Simulation summary

scandium-doped ZrO₂ in the polar Pca2_1 phase, Sc on 12.5% of cation sites with compensating V_O on 3.12% of O sites, coherent with the (001) plane of the polar phase at -2% biaxial strain, in its own most stable orientation, one SQS supercell (Zr₂₈Sc₄O₆₂) by r2SCAN+rVV10 (remark: not checked against measurements) -> pseudocubic short-axis length 4.963 Å, median of the three pseudocubic lattice parameters 5.127 Å, maximum pseudocubic lattice parameter 5.271 Å
subsurface O interstitial at the Al-terminated NiAl(100) surface, 3 O* per cell, areal density 4.5 nm⁻², weakest-binding one moved to its minimum-energy site in the first 2.15 Å under the surface, other O* staying adsorbed by RPBE on rescaled rev-vdW-DF2 geometries (remark: the same calculation in rev-vdW-DF2 missed its lab check on pure metals; the layer reconstructs the surface, and other reconstructions may be lower; a host atom moved far off its site) -> E_rel with respect to O_ads 2.14 eV
a-HfO₂ with OH coverage of 6.7 nm⁻², surface O atom (bonded to Hf, and to Hf of the adsorbate; 0.1 Å below the adsorbate-free surface's top heavy atom) beside the adsorbed product of the step O-H* + O-Hf(C5H5)(NMe2)2* → (O)2Hf(C5H5)(NMe2)* + HNMe2 (earlier: HfCp(NMe2)3 binds at O-H and loses NMe2 as HNMe2), areal coverage of 0.84 per square nanometer by r2SCAN+rVV10 (remark: one small patch, and a learned potential made the glass; the product may have lower forms) -> d(O–Hf) 2.01 Å, oxygen–hafnium bond distance to the adsorbate 1.92 Å
RhAl (Pm3̄m), gallium-for-rhodium substitution, chemical potentials bounded by the elemental phases or spontaneous vacancy formation, competing compounds not considered by optB86b-vdW on r2SCAN geometries (remark: not checked against measurements) -> solution energy of Ga under Rh-rich conditions, relative to bulk Ga 3.06 eV, solution energy of Ga under Al-rich conditions, relative to bulk Ga 1.33 eV
bare β-Si₃N₄ (101̄0) surface, O atom (bonded to 2 O) of intact adsorbed O3, areal coverage of 0.76 per square nanometer by PBEsol ΔSCF on r2SCAN+rVV10 geometries (remark: not checked against measurements; a bond of the surface opens; less sure, as electrons probably drifted into a level that the hole pulls down) -> O 1s XPS binding-energy shift relative to O bonded to 2 O in O₃ gas -6.82 eV
amorphous multicomponent oxide with In, Ga and Zn cations in a mole ratio of 2:1:2, O atom (bonded to 2 In and 1 Ga; 3.22 Å from the defect) at an O vacancy (charge 0; the missing O was bonded to 1 In, 1 Ga and 1 Zn; nearest metals Ga at 1.6 Å, In at 1.6 Å, Zn at 2.0 Å, In at 3.3 Å and Zn at 3.4 Å) by DFT (r2SCAN) (remark: such values missed their lab check; a learned potential made the glass) -> oxygen-17 quadrupolar coupling C_Q 4.77 MHz, electric-field-gradient (EFG) asymmetry η 0.29
one Ne atom on a free-standing trigonal-prismatic (1H) MoS₂ monolayer with one missing S in each face at the closest possible spacing, translocation transition state by r2SCAN+rVV10 (remark: bonds of the sheet break open) -> distance to the membrane center plane 0.00 Å, lateral distance from the defect center 0.15 Å, atoms-in-molecules (Bader) charge of the neon atom -0.09 e, minimum interatomic distance d_min between guest neon and the sheet's molybdenum 2.23 Å, average in-plane displacement of the opening's nearest atoms away from the guest 0.63 Å, max. atomic displacement (sheet) 0.69 Å
a-GaZnO (Ga:Zn = 1:1), O atom (bonded to 2 Ga and 1 Zn; 3.62 Å from the defect) at an O vacancy holding two H (charge +2; as one H on metal and a hydroxyl; the missing O was bonded to 2 Ga and 1 Zn; nearest metals Zn at 1.7 Å, Ga at 1.8 Å, Ga at 3.0 Å, Ga at 3.1 Å and Ga at 3.6 Å) by DFT (r2SCAN) (remark: such values missed their lab check; a learned potential made the glass; includes a lasting rearrangement of the glass) -> oxygen-17 quadrupolar coupling C_Q 6.18 MHz, electric-field-gradient (EFG) asymmetry η 0.15
dissociation of adsorbed Ir(acac)3 into adsorbed Ir(CH₃C(O)CHC(CH₂)O)(acac)2 and adsorbed H on Ir(100), acac: acetylacetonate by harmonic transition-state theory on rev-vdW-DF2 (remark: this method missed its lab check on barriers) -> log10 of the rate constant of the forward reaction in s⁻¹ at 200 °C 7.1, log10 of the rate constant of the forward reaction in s⁻¹ at 300 °C 8.1, log10 of the rate constant of the forward reaction in s⁻¹ at 400 °C 8.8, base-10 logarithm of the per-site reverse rate constant in s⁻¹ at 300 °C and unit coverages -6.3, log10 of the reaction probability per gas-surface collision at 300 °C 0.0
Mg impurity at the Σ9 (114)[11̄0] symmetric tilt grain boundary in body-centered cubic W, area per solute atom of 0.85 nm² by DFT-PBEsol (remark: the same calculation in r2SCAN missed its lab check) -> E_seg at the most favorable segregation site, relative to a substitutional site in bulk W (negative if bound) -1.28 eV
the reaction CH3I* → CH3* + I* on Al-terminated Ni2Al3(10-11) by RPBE//rev-vdW-DF2 (remark: not checked against measurements) -> energy change of the surface reaction, each species adsorbed on its own -2.33 eV
amorphous multicomponent oxide with In, Ga and Zn cations in a mole ratio of 3:2:1, O atom (bonded to 3 In and 1 Ga; 2.91 Å from the defect) at an O vacancy (charge +2; the missing O was bonded to 3 In and 1 Ga; nearest metals In at 2.3 Å, In at 2.4 Å, Ga at 2.4 Å, In at 2.5 Å and Ga at 3.7 Å) by DFT (r2SCAN) (remark: not checked against measurements; a learned potential made the glass; without the cell's charged background, about 0.2 eV higher per unit of positive charge; with the core hole its sign may differ) -> O 1s binding energy shift in the initial-state approximation, relative to the O mean in the pristine film 0.51 eV, initial-state O 1s core-level shift (CLS) from the same atom's binding energy in the pristine structure 0.45 eV